Compound  Symmetry  Method  Lowest optical phonon at the zone centre (negative if imaginary) [cm⁻¹]
Ir6CoGa5  Immm, no. 71  MACE-MPA-0 (machine-learned potential)  62.98
RhPt2Ga2  P-3m1, no. 164  PET-OMat-S (machine-learned potential)  90.32
Au4Ag3  Immm, no. 71  EAM (force field)  34.30
Fe2Co3Ga  P-3m1  DFT-PBEsol  102.9
Y5Bi4Se  I4/m, no. 87  SevenNet-l3i5 (machine-learned potential)  32.16
YScIrZn  F-43m, no. 216  DFT-PBEsol  81.02
Sr3AuIn3Ge2  P-62m, no. 189  DFT-PBEsol  69.21
CaSe2O5  C2/c, no. 15  DFT-PBEsol  -52.22
MnSnSe4  P2/m, no. 10  rVV10  66.60
Ba2AuN  R-3m  MACE-MPA-0+D3(BJ) (machine-learned potential)  58.37
Ag3GaAl2  Pmmn, no. 59  PET-OMAD-S (machine-learned potential)  51.84
Sc6PtSe5  C2/m, no. 12  PET-MAD-S 1.6 (machine-learned potential)  84.74
CaRuCuSi2  I-4m2, no. 119  DFT-PBEsol  160.5
Sc5SbTe4  I4/m, no. 87  PET-OMat-S (machine-learned potential)  47.69
Lu2Zr2O7  C2/m  SevenNet-l3i5+D3(BJ) (machine-learned potential)  48.34
Y2NiP  Amm2, no. 38  WC  131.5
Co3Pd2Ni3  R3m  EAM (force field)  43.79
Fe5PtPdNi3  Amm2, no. 38  DFT-PBEsol  102.4
ordered AlP0.6As0.4  Cm, no. 8  PET-OMat-S (machine-learned potential)  85.96
Co6Ni3Cu  Amm2, no. 38  DFT-PBEsol  151.0
Hf2Pt3Pd  P4mm  PET-MAD-S 1.6 (machine-learned potential)  69.74
Sn2SSe3  Pmn21  PET-OMat-S+D3(BJ) (machine-learned potential)  24.65
Sc6Sb5Te  C2/m, no. 12  DFT-PBEsol  66.23
ScIrGa  P-62m  DFT-PBEsol  70.96